| Compound | Symmetry | Case | Theory | Remark | Result |
|---|---|---|---|---|---|
| GaPt3Sc4 (11-20) surface | R-3m, No. 166 | 4.6 Å thick film | DFT (r2SCAN) | - | electronic DOS in a window of about ±0.2 eV centered on the Fermi energy 0.734 states/eV per atom |
| Al3Pt2Sr2 | C2/m, No. 12 | - | HISS | - | electronic DOS in a window of about ±0.2 eV centered on the Fermi energy 0.315 states/eV per atom |
| Al3Pd7 | C2/m, No. 12 | - | DFT (PBEsol) | - | electronic DOS in a window of about ±0.2 eV centered on the Fermi energy 0.304 states/eV per atom; Hill-averaged shear modulus GH 64.30 GPa; E_VRH 172.7 GPa; Poisson's ratio (Voigt–Reuss–Hill average) 0.343; isotropic aggregate VP 5.277 km/s; S-wave velocity of the polycrystalline material 2.580 km/s |
| Ni2RhIr (100) surface | I-4m2, No. 119 | 5.4 Å thick film | DFT (r2SCAN) | - | electronic DOS in a window of about ±0.2 eV centered on the Fermi energy 1.710 states/eV per atom |
| TaW2Mo2 | R-3m | (0001) surface, 4.6 Å film | DFT (r2SCAN) | - | electronic DOS in a window of about ±0.2 eV centered on the Fermi energy 1.101 states/eV per atom |
| L21 SnRu2Mn (110) surface | - | 8.7 Å thick film | r²SCAN+rVV10 | not the ground state | electronic DOS in a window of about ±0.2 eV centered on the Fermi energy 0.837 states/eV per atom; degree of spin polarisation around EF 51.42 %; largest atomic spin magnetic moment 3.978 Bohr magnetons |
| AlZn2Cu (100) surface | I4/mmm, No. 139 | 3.8 Å thick film | hybrid DFT (HSE06) | - | electronic DOS in a window of about ±0.2 eV centered on the Fermi energy 0.413 states/eV per atom |
| VCoS3 | P21/m, No. 11 | - | r²SCAN+rVV10 | - | electronic DOS in a window of about ±0.2 eV centered on the Fermi energy 0.415 states/eV per atom |